Computed values

Li3SmSb2 [P-3m1] by r2SCAN → absorptive part of the interband relative permittivity at 3 eV 11, absorptive part of the interband relative permittivity at 5 eV 11